DFT results

r²SCAN molecular dynamics run on F-Si(100)(2×1) with one Si-F bond on each dimer atom, one impact of a neutral 50 eV Ar atom, incident along the normal, on a line that passes 1.31 Å from Si 2.5 Å below the top and 0.63 Å from Si 3.9 Å below the top, slab at 0 K, depths below the host's highest atom, negative above it (remark: one trajectory, not a mean) finished: E_kin,slab(t = 26.2 fs) = 0.61 eV, E_kin,slab(t = 30.5 fs) = 0.68 eV, E_kin,slab(t = 48 fs) = 12.82 eV, E_kin,slab(t = 56 fs) = 31.71 eV, E_kin,slab(t = 221 fs) = 6.20 eV, E_kin,slab(t = 326 fs) = 7.28 eV